Simulation summary

[MACE-MPA-0 (machine-learned potential)] cubic TaV3C4 (space group Pm-3m): G_Hill = 183.7 GPa, Hill-averaged Young's modulus = 463.4 GPa, second-order elastic constant C11 = 674.6 GPa, second-order elastic constant C12 = 148.4 GPa, second-order elastic constant C44 = 143.9 GPa
[PET-MAD-S 1.6 (machine-learned potential)] cubic LiAlPtSn (space group F-43m): G_Hill = 12.03 GPa, Hill-averaged Young's modulus = 34.69 GPa, second-order elastic constant C11 = 101.4 GPa, second-order elastic constant C12 = 98.02 GPa, second-order elastic constant C44 = 32.36 GPa, ν_VRH = 0.442